Computed values

| crystal | space group | case | functional | remark | result |
|---|---|---|---|---|---|
| TiPtSi | F-43m | -1.6% biaxial strain in the (001) plane | PBE | without LO-TO splitting | top zone-centre optical mode 298 cm-1 |
| S1 Sb2 Se1 Te1 | R3m | - | rVV10 | - | calculated energy band gap 0.51 eV |